First-principles data

We ran PBE0-D3(BJ)//ωB97X-D3(BJ) on the gas-phase ion-pair formation e⁻ + Sc(NH2)3 → Sc(NH2)2⁺ + NH2⁻ + e⁻ (remark: not checked against measurements) and found that its thermochemical threshold energy at 0 K is 9.42 eV.
When the gallium–bromine neutral-atom pair in isolation (energies in the center-of-mass system, collision at zero impact parameter, lowest state found) is calculated with scalar-relativistic LDA (remark: not checked against measurements), the distance of closest approach (at 1 eV) is 1.677 Å, the distance of closest approach (at 3 eV) is 1.619 Å, the distance of closest approach (at 10 eV) is 1.482 Å, the distance of closest approach (at 30 eV) is 1.286 Å, the distance of closest approach (at 100 eV) is 1.027 Å and the distance of closest approach (at 300 eV) is 0.807 Å.
When an O atom (neighbours Zn at 1.90 Å (which has 3 O), Zn at 1.96 Å (4 O), Zn at 1.97 Å (4 O), Zn at 2.19 Å (5 O); 3.84 Å from the defect) at an O vacancy holding one H (charge 0; as H on metal; the missing O was bonded to 2 In and 2 Zn; nearest metals Zn at 2.0 Å, In at 2.1 Å, In at 2.4 Å, Zn at 3.0 Å and Zn at 3.1 Å) in amorphous In-Zn oxide (In:Zn = 1:3) is calculated with HSE06 on r2SCAN geometries (remark: a learned potential made the glass; this form is never the stable one in HSE06), the net s spin on the atom (in its PAW sphere) is 0.004 electrons and the net p spin on the atom (in its PAW sphere) is 0.057 electrons.
When bis(ethylcyclopentadienyl)ruthenium adsorbed on a full inhibitor layer of aniline (bound by aniline + OH* → C6H6N* + H2O; 4.5 per nm²) on amorphous Al2O3 with 7.2 OH per nm² (1.11 nm² cell, gas at 10 Pa) is calculated with transition-state theory on rev-vdW-DF2//r2SCAN+rVV10 (remark: not checked against measurements; one patch of a glass that a learned potential made; the slab has a lower form; with estimated vibrations), the log10 of the equilibrium fractional coverage by the intact molecule, ignoring reactions (250 °C) is -9.4.
When layered hexagonal (held flat) Al0.67Sc0.33N with La on 16.7% of the cation sites (clamped to the wurtzite phase's (0001) plane at +1% biaxial strain, one quasi-random Al24Sc16La8N48 cell) is calculated with HSE06 on r2SCAN+rVV10 geometries (remark: this method missed its lab check), the calculated band gap (counting any defect levels) is 2.11 eV.
When an antiparallel bilayer of SnSe2 on ZrSe2 in AbC CbA stacking (sites lettered from the bottom, anions in capitals, strained to a common lattice) is calculated with r2SCAN+rVV10 (remark: not checked against measurements), the energy relative to AbC AcB stacking is 79.29 meV per unit cell, the interlayer spacing between the facing atomic planes is 3.748 Å and the electrostatic potential step (vacuum above minus below) is 78.6 mV.
We ran LAK with a full core hole on r2SCAN geometries on the O atom (of those within 4 Å) whose 1s level changes most at an O vacancy (charge +2) in amorphous InGaZnO4 (cooled at 3 K/ps) (remark: such values missed their lab check; a learned potential made the glass; some sites aren't minima in HSE06; some sites include a lasting rearrangement of the glass) and found that its centroid of the O K-edge absorption (over 528 to 548 eV, with 1 eV broadening, calibrated to ZnO's measured peak, highest of 16 sites) is 539.05 eV, its scatter (1σ) of the centroid of the O K-edge absorption (over 16 sites) is 0.31 eV, its shift of the onset of the O K-edge absorption (relative to the same atom without the defect, mean over 16 sites) is -0.12 eV, its shift of the onset of the O K-edge absorption (relative to the same atom without the defect, lowest of 16 sites) is -1.06 eV, its shift of the onset of the O K-edge absorption (relative to the same atom without the defect, highest of 16 sites) is 1.13 eV and its scatter (1σ) of the shift of the onset of the O K-edge absorption (over 16 sites) is 0.55 eV.
We ran r2SCAN meta-GGA on H at the Mo(110)/N-terminated wurtzite AlN(000-1) coincidence interface (ground-state interstitial site, one solute per 0.84 nm² of interface, 6:5 surface-cell match, rotation angle 19.5°, AlN under 1.4% and -0.6% in-plane strain) (remark: not checked against measurements; an idealized interface, with no sites tried inside the AlN) and found that its segregation energy from an interstitial site in bulk Mo (negative if bound) is -0.57 eV.
When dissociative electron ionisation of isolated Fe(CO)2(NO) (products: Fe(CO)(NO), CO⁺, 2 e⁻) is calculated with PBE0-D3(BJ)//ωB97X-D3(BJ) (remark: not checked against measurements), the thermochemical threshold energy at 0 K is 15.32 eV.
When W(110) under 3% of biaxial tension is calculated with DFT (PBEsol), the work function is 4.80 eV.
We ran ωB97M-V//ωB97X-D3(BJ) on the gas-phase dissociation CuCp(OH)⁻ (rearranged) → Cu(OH) + Cp⁻ (remark: not checked against measurements; the double hybrid and the other functionals disagree) and found that its dissociation energy at 0 K is 2.55 eV.
We ran HSE06 on r2SCAN geometries on an H atom (neighbours Ga at 1.58 Å (which has 3 O), In at 2.20 Å (5 O); nearest O at 2.69 and 2.73 Å) at an O vacancy holding one H (charge 0; as H on metal; the missing O was bonded to 2 In and 1 Ga; nearest metals Ga at 1.6 Å, In at 2.2 Å, In at 2.7 Å, Ga at 3.1 Å and Ga at 3.4 Å) in amorphous In-Ga-O with In:Ga = 1:2 (remark: not checked against measurements; a learned potential made the glass; this form is never the stable one in HSE06) and found that its isotropic ¹H hyperfine coupling is 28.8 MHz, its principal ¹H hyperfine value (smallest in size) is 25.4 MHz, its principal ¹H hyperfine value (middle in size) is 26.9 MHz and its principal ¹H hyperfine value (largest in size) is 34.1 MHz.
We ran rev-vdW-DF2 on r2SCAN+rVV10 geometries on one N2 molecule in glassy SiO2 (most favorable site in one cell, center to nearest glass atom 3.2 Å before insertion, shortest contact after insertion 3.16 Å for N–O) (remark: not checked against measurements; a learned potential made the glass) and found that its solution energy (from the free gas, negative if bound) is -0.24 eV.
When a S dopant on an O site (S_{O}) in bixbyite indium sesquioxide (total magnetization (μB): 1 for q = +1, 0 for q = 0) is calculated with HSE06 hybrid DFT (remark: one charge is never the lowest (negative U); the host also self-traps holes; from an extrapolated curve; such barriers missed their lab check, and real ones can be far lower), the classical capture barrier from the configuration-coordinate curves (hole capture at charge 0) is 0.02 eV.
When SiH4* → SiH3* + H* on F-precovered, Si-terminated tetragonal MoSi2(112) (14.5 F/nm²) (slab area 1.24 × 10⁻¹⁴ cm² per cell) is calculated with r2SCAN+rVV10//rev-vdW-DF2 (remark: not checked against measurements; the surface itself rearranges; the layer rearranges into a higher form than its reference, and a lower one may exist; an adsorbed state may be short-lived; the layer has a lower arrangement that the search missed; may include a further rebuilding of the surface), the reaction energy (each species adsorbed separately) is 0.05 eV.
We ran LC-ωPBE-D3(BJ)/SMD//B3LYP-D4 on the aqueous-phase reaction of Sc(OH)2(OScF2(H2O))(H2O) with H2O to give ScF2(OH)(H2O) and Sc(OH)3(H2O) (undissociated species, c = 1 mol/L, pure H2O as implicit solvent only) (remark: checked against only a few measurements) and found that its Gibbs energy of reaction at 25 °C is 36.9 kJ/mol.
When the aqueous conversion of [Hf(NH3)(OH)2(H2O)5]²⁺ (dodecahedral, singlet) to [Hf(NH3)(OH)2(H2O)3]²⁺ (octahedral, singlet) (stoichiometry completed with H₂O(l)) is calculated with LC-ωPBE-D3(BJ)/SMD//B3LYP-D4 with no outer waters (remark: not checked against measurements), the standard Gibbs energy change at 25 °C is -22.1 kJ/mol.
We ran DFT-LDA on hexagonal wurtzite Al0.67Sc0.33N having Mg on 6.25% of its cation sites and compensating vacancies on 2.08% of its N sites (zero external stress, random alloy modelled by one Al29Sc16Mg3N47 SQS, no domain walls) (remark: the same calculation in r2SCAN+rVV10 missed its lab check) and found that its piezoelectric constant d33 is 44.3 pm/V, its piezoelectric constant d31 is -15.1 pm/V, its piezoelectric constant d15 is -2.8 pm/V and its piezoelectric constant d33,f of a clamped film (along c) is 19.29 pm/V.
When Sb on Al's site in wurtzite AlN (P63mc) (neutral, 1e20 defects/cm³) is calculated with r2SCAN + T-matrix and Boltzmann transport (remark: this method missed its lab check), the mean phonon-defect scattering rate from the mass change alone (2 THz) is 2.0 ns⁻¹, the mean phonon-defect scattering rate from the mass change alone (3 THz) is 18 ns⁻¹, the mean phonon-defect scattering rate from the mass change alone (4 THz) is 170 ns⁻¹, the mean phonon-defect scattering rate from the mass change alone (6 THz) is 140 ns⁻¹, the mean phonon-defect scattering rate from the mass change alone (8 THz) is 58 ns⁻¹ and the mean phonon-defect scattering rate from the mass change alone (12 THz) is 70 ns⁻¹.
We ran ωB97M-V//ωB97X-D3(BJ) on the gas-phase dissociation SiMe2Cl⁻ → SiMe2 + Cl⁻ (remark: not checked against measurements) and found that its dissociation energy at 0 K is 1.70 eV.
When the gas-phase dissociative electron attachment e⁻ + norbornadiene → C7H7⁻ (SMILES C1=CC2C=C[C]1C2) + H (parent molecule: bicyclo[2.2.1]hepta-2,5-diene) is calculated with r2SCAN-D4//ωB97X-D3(BJ) (remark: not checked against measurements), the thermochemical threshold energy at 0 K is 3.92 eV.
When the gas-phase reaction CrCp2 + HF → CrCpF + CpH is calculated with transition-state theory on CCSD(T)//PBE0-D3(BJ) (remark: not checked against measurements; a ground state's spin is unsure; the program warned about an electronic state; the products need a change of spin; the barrier from the reactants' complex may be much higher), the log10 of the rate per molecule in s⁻¹ under 100 Pa of the co-reactant (200 °C) is -4.1, the log10 of the rate per molecule in s⁻¹ under 100 Pa of the co-reactant (300 °C) is -2.8 and the log10 of the rate per molecule in s⁻¹ under 100 Pa of the co-reactant (400 °C) is -1.9.
We ran DFT-LDA on wurtzite AlN doped with 50% Sc on the cation sites, with the dopants aligned in continuous columns along the c axis (variable-cell relaxation to zero stress, Al24Sc24N48 supercell) (remark: the same calculation in r2SCAN+rVV10 missed its lab check) and found that its optical permittivity perpendicular to c is 5.96 and its optical permittivity along c is 6.63.
We ran r2SCAN meta-GGA on a Zn atom (bonded to 4 O; 3.44 Å from the defect) at an O vacancy (charge +2; the missing O was bonded to 3 In and 2 Zn; nearest metals In at 2.0 Å, In at 2.4 Å, Zn at 2.5 Å, Zn at 2.7 Å and In at 2.7 Å) in amorphous In-Zn-O with In:Zn = 1:1 (remark: such values missed their lab check; a learned potential made the glass; the sign means little, as η is near 1) and found that its quadrupole coupling C_Q of ⁶⁷Zn is -17.0 MHz and its field-gradient asymmetry η is 0.94.